DFT results

When Zn₇MgSe₇Te (space group P3m1) is calculated with HSE06 hybrid DFT, the ρ is 4.977 g/cc, the mean nearest-neighbor separation is 2.485 Å, the unit cell dimension a is 4.086 Å, the length of lattice vector c is 26.82 Å and the mean distance between the magnesium site and the 4 closest atoms is 2.543 Å.
We ran RPA@r²SCAN on Sc2Ti2CrAl3 (space group I-4m2) and found that its formation energy is -0.28 eV/atom.